Simulation summary

## CaNa2TeBr2(010) (No. 72), against: InP
HSE06, as a correction to r2SCAN results
remark: from the mean of two faces 0.6 eV apart
HSE06-calculated ionization energy (IE): 5.13 eV
HSE06 electron affinity: 1.69 eV

## α-PbO(001)
HSE06, as a correction to r2SCAN+rVV10 results
HSE06-calculated ionization energy (IE): 4.45 eV
electron affinity χ of the lowest-energy surface calculated with HSE06: 2.69 eV

## Pt4Br5F11(100) (No. 1)
HSE06, as a correction to r2SCAN+rVV10 results
remark: from the mean of two unlike faces
HSE06-calculated ionization energy (IE): 8.66 eV
HSE06 electron affinity: 6.17 eV

## MgNiO3 (P-31c), (0001) surface
HSE06, as a correction to r2SCAN+rVV10 results
HSE06-calculated ionization energy (IE): 9.28 eV
electron affinity χ of the lowest-energy surface calculated with HSE06: 6.55 eV

## BiSbTe3(001) (No. 10)
HSE06, as a correction to r2SCAN+rVV10 results
HSE06-calculated ionization energy (IE): 4.86 eV
electron affinity χ of the lowest-energy surface calculated with HSE06: 4.38 eV

## W2Ti13O32(001) (No. 5)
HSE06, as a correction to r2SCAN+rVV10 results
remark: a learned potential puts a cut that couldn't be used 0.19 J/m² lower
HSE06-calculated ionization energy (IE): 8.11 eV
electron affinity χ of the lowest-energy surface calculated with HSE06: 4.16 eV

## Li6Cd2ZnSi3Se12 (Pc), (010) surface
HSE06, as a correction to r2SCAN+rVV10 results
HSE06-calculated ionization energy (IE): 6.59 eV
HSE06 electron affinity: 3.00 eV

## GeSO7Se(0001) (No. 147)
HSE06, as a correction to r2SCAN+rVV10 results
HSE06-calculated ionization energy (IE): 10.83 eV
electron affinity χ of the lowest-energy surface calculated with HSE06: 5.98 eV

## CdOHCl(10-10) (No. 186), atoms: as cut
HSE06, as a correction to r2SCAN+rVV10 results
HSE06-calculated ionization energy (IE): 8.52 eV
HSE06 electron affinity: 4.47 eV

## Cs5AsS4(010) (No. 36)
HSE06, as a correction to r2SCAN+rVV10 results
HSE06-calculated ionization energy (IE): 3.63 eV
electron affinity χ of the lowest-energy surface calculated with HSE06: 0.92 eV

## H4OCdCl3F(001) (No. 12)
HSE06, as a correction to r2SCAN+rVV10 results
HSE06-calculated ionization energy (IE): 9.15 eV
electron affinity χ of the lowest-energy surface calculated with HSE06: 5.20 eV

## InBiF8(001) (No. 12)
HSE06, as a correction to r2SCAN+rVV10 results
remark: the crystal distorts in a learned potential
HSE06-calculated ionization energy (IE): 12.15 eV
electron affinity χ of the lowest-energy surface calculated with HSE06: 7.11 eV

## Ca3Cd7O10H10Cl10(001) (No. 10)
HSE06, as a correction to r2SCAN+rVV10 results
HSE06-calculated ionization energy (IE): 8.97 eV
electron affinity χ of the lowest-energy surface calculated with HSE06: 6.33 eV

## CsRbS (Pnma), (100) surface
HSE06, as a correction to r2SCAN+rVV10 results
HSE06-calculated ionization energy (IE): 2.97 eV
electron affinity χ of the lowest-energy surface calculated with HSE06: -0.31 eV

## wurtzite BeSe(10-10) (No. 186), atoms: relaxed in HSE06, against: CdTe
HSE06, as a correction to r2SCAN+rVV10 results
HSE06-calculated ionization energy (IE): 6.38 eV
HSE06 electron affinity: 2.27 eV

## Cr2Sc2GeO11(0001) (No. 148)
HSE06, as a correction to r2SCAN+rVV10 results
HSE06-calculated ionization energy (IE): 9.98 eV
electron affinity χ of the lowest-energy surface calculated with HSE06: 6.82 eV

## Al2CsSbTe2(001) (No. 115), atoms: as cut
HSE06, as a correction to r2SCAN+rVV10 results
HSE06-calculated ionization energy (IE): 1.24 eV
HSE06 electron affinity: -0.54 eV

## GeSi17C18(010) (No. 6)
HSE06, as a correction to r2SCAN+rVV10 results
HSE06-calculated ionization energy (IE): 6.28 eV
HSE06 electron affinity: 3.17 eV

## InSeO5H(001) (No. 14)
HSE06, as a correction to r2SCAN+rVV10 results
HSE06-calculated ionization energy (IE): 9.28 eV
electron affinity χ of the lowest-energy surface calculated with HSE06: 4.75 eV

## Cd7PbCl12F6(0001) (No. 149)
HSE06, as a correction to r2SCAN+rVV10 results
HSE06-calculated ionization energy (IE): 8.94 eV
electron affinity χ of the lowest-energy surface calculated with HSE06: 5.80 eV

## NbCuO3(110) (No. 12)
HSE06, as a correction to r2SCAN+rVV10 results
HSE06-calculated ionization energy (IE): 7.09 eV
HSE06 electron affinity: 4.84 eV

## alpha-MoO3(010)
HSE06, as a correction to r2SCAN+rVV10 results
HSE06-calculated ionization energy (IE): 9.59 eV
electron affinity χ of the lowest-energy surface calculated with HSE06: 6.15 eV
measured: MoO3 (Pnma): ionisation energy 9.5 eV, electron affinity 6.4 eV

## ordered AlGe0.5Si0.5SbO6(010) (No. 35)
HSE06, with the vacuum from r2SCAN+rVV10 results
HSE06-calculated ionization energy (IE): 9.09 eV
HSE06 electron affinity: 4.82 eV

## HfLi2Cl6(10-10) (No. 162)
HSE06, as a correction to r2SCAN+rVV10 results
HSE06-calculated ionization energy (IE): 7.88 eV
HSE06 electron affinity: 2.82 eV